DFT results

| Crystal | Symmetry | Case | Functional | Remark | Result |
|---|---|---|---|---|---|
| monoclinic Mn4SnO8 | C2/m, No. 12 | neutral O vacancy (V(O)) (site 3 of 3), 26-atom cell | PBEsol+DMFT | not the ground state | largest long-lived d-shell local moment in the paramagnetic state 4.707 μ_B; maximum instantaneous local moment of a d shell 4.740 μ_B |
| CaCo2Si2 | - | (100) film, about 10 Å thick, with Ni for the outermost Co | PBEsol+DMFT | - | largest long-lived d-shell local moment in the paramagnetic state 0.132 μ_B; maximum instantaneous local moment of a d shell 1.359 μ_B; QP mass enhancement 1.199 |
| MgZrNi2 | P4/mmm | - | PBEsol+DMFT | - | largest long-lived d-shell local moment in the paramagnetic state 0.075 μ_B; maximum instantaneous local moment of a d shell 0.984 μ_B; QP mass enhancement 1.195 |
| tetragonal TiCu2Sb | P4/mmm, No. 123 | - | PBEsol+DMFT | - | largest long-lived d-shell local moment in the paramagnetic state 0.214 μ_B; maximum instantaneous local moment of a d shell 1.705 μ_B |
| cubic Pd2NiZn | Fm-3m, No. 225 | - | PBEsol+DMFT | - | largest long-lived d-shell local moment in the paramagnetic state 0.839 μ_B; maximum instantaneous local moment of a d shell 1.026 μ_B |
| hexagonal Co3Si | P63/mmc, No. 194 | In on the Si site (In(Si)), 1 in 6 | PBEsol+DMFT | - | largest long-lived d-shell local moment in the paramagnetic state 0.465 μ_B; maximum instantaneous local moment of a d shell 1.488 μ_B |
| SrNi4O8 | R-3m | Hf substituting for Ni (site 1 of 2), 1 in 8 | PBEsol+DMFT | - | largest long-lived d-shell local moment in the paramagnetic state 1.541 μ_B; maximum instantaneous local moment of a d shell 1.698 μ_B |
| cubic La2IrPd | Fm-3m, No. 225 | - | PBEsol+DMFT | - | largest long-lived d-shell local moment in the paramagnetic state 0.000 μ_B; maximum instantaneous local moment of a d shell 0.720 μ_B |
| ZrVGe | I4/mmm | (001) surface, 7.2 Å film | PBEsol+DMFT | - | largest long-lived d-shell local moment in the paramagnetic state 0.205 μ_B; maximum instantaneous local moment of a d shell 1.832 μ_B; QP mass enhancement 1.122 |
| rhombohedral Ni3PdAl4 | R3, No. 146 | - | PBEsol+DMFT | - | largest long-lived d-shell local moment in the paramagnetic state 0.015 μ_B; maximum instantaneous local moment of a d shell 0.948 μ_B; QP mass enhancement 1.138 |
| monoclinic LaNi2O4 | C2/c, No. 15 | Zr on the La site (Zr(La)), 1 in 4 | PBEsol+DMFT | - | largest long-lived d-shell local moment in the paramagnetic state 1.601 μ_B; maximum instantaneous local moment of a d shell 1.745 μ_B |
| tetragonal Fe3Pt2 | I4/mmm, No. 139 | - | PBEsol+DMFT | - | largest long-lived d-shell local moment in the paramagnetic state 2.725 μ_B; maximum instantaneous local moment of a d shell 2.904 μ_B |
| monoclinic KCr5S8 | C2/m, No. 12 | neutral native K interstitial (K(i)), 28-atom cell | PBEsol+DMFT | not the ground state | largest long-lived d-shell local moment in the paramagnetic state 3.145 μ_B; maximum instantaneous local moment of a d shell 3.358 μ_B |
| monoclinic RhAgTe4 | P2/m, No. 10 | (100) facet, 15.4 Å film | PBEsol+DMFT | - | largest long-lived d-shell local moment in the paramagnetic state 0.022 μ_B; maximum instantaneous local moment of a d shell 1.147 μ_B; QP mass enhancement 1.009 |
| monoclinic CoNi3 | C2/m, No. 12 | - | PBEsol+DMFT | - | largest long-lived d-shell local moment in the paramagnetic state 0.937 μ_B; maximum instantaneous local moment of a d shell 1.656 μ_B; QP mass enhancement 2.255 |
| orthorhombic HfMnIr2 | Pmmm, No. 47 | neutral Ir vacancy (V(Ir)) (site 2 of 2), 32-atom cell | PBEsol+DMFT | - | largest long-lived d-shell local moment in the paramagnetic state 3.706 μ_B; maximum instantaneous local moment of a d shell 3.847 μ_B |